Computed values

orthorhombic BaAg7Zn5 (#44) was studied in DFT-r2SCAN, where its plasma frequency equals 5.28 eV, its rms Fermi velocity equals 7.60 ×10⁵ m/s, its resistivity times mean free path equals 14.2 ×10⁻¹⁶ Ω m², its lowest plasma frequency equals 5.07 eV, its highest plasma frequency equals 5.63 eV and its resistivity times mean free path along best axis equals 12.6 ×10⁻¹⁶ Ω m².

Within DFT-r2SCAN, Cr3C2 (Pnma) is found to have a plasma frequency of 2.45 eV, a rms Fermi velocity of 2.08 ×10⁵ m/s, a resistivity times mean free path of 18.2 ×10⁻¹⁶ Ω m², a lowest plasma frequency of 1.25 eV, a highest plasma frequency of 3.50 eV and a resistivity times mean free path along best axis of 9.23 ×10⁻¹⁶ Ω m².

Within DFT-r2SCAN, BaCo2N2 (I4/mcm) is found to have a plasma frequency of 1.96 eV, a rms Fermi velocity of 3.37 ×10⁵ m/s, a resistivity times mean free path of 49.1 ×10⁻¹⁶ Ω m², a lowest plasma frequency of 0.68 eV, a highest plasma frequency of 2.35 eV and a resistivity times mean free path along best axis of 36.1 ×10⁻¹⁶ Ω m².

tetragonal SrMg6Ga2 (#123) was studied in DFT-r2SCAN, where its plasma frequency equals 5.19 eV, its rms Fermi velocity equals 8.28 ×10⁵ m/s, its resistivity times mean free path equals 15.8 ×10⁻¹⁶ Ω m², its lowest plasma frequency equals 4.95 eV, its highest plasma frequency equals 5.31 eV and its resistivity times mean free path along best axis equals 15.4 ×10⁻¹⁶ Ω m².

Within DFT-r2SCAN, monoclinic Zr4Rh (#9) is found to have a plasma frequency of 2.52 eV, a rms Fermi velocity of 2.34 ×10⁵ m/s, a resistivity times mean free path of 19.6 ×10⁻¹⁶ Ω m², a lowest plasma frequency of 2.14 eV, a highest plasma frequency of 2.89 eV and a resistivity times mean free path along best axis of 15.7 ×10⁻¹⁶ Ω m².

Within DFT-r2SCAN, Co3In2S2 (R-3m) is found to have a plasma frequency of 0.57 eV, a rms Fermi velocity of 1.96 ×10⁵ m/s, a resistivity times mean free path of 384 ×10⁻¹⁶ Ω m², a lowest plasma frequency of 0.55 eV, a highest plasma frequency of 0.62 eV and a resistivity times mean free path along best axis of 355 ×10⁻¹⁶ Ω m².

Within DFT-r2SCAN, cubic TmPt3 (#221) is found to have a plasma frequency of 4.98 eV, a rms Fermi velocity of 4.56 ×10⁵ m/s and a resistivity times mean free path of 10.5 ×10⁻¹⁶ Ω m².

Within DFT-r2SCAN, tetragonal HfAs2 (#140) is found to have a plasma frequency of 2.97 eV, a rms Fermi velocity of 6.94 ×10⁵ m/s, a resistivity times mean free path of 39.1 ×10⁻¹⁶ Ω m², a lowest plasma frequency of 2.68 eV, a highest plasma frequency of 3.47 eV and a resistivity times mean free path along best axis of 29.0 ×10⁻¹⁶ Ω m².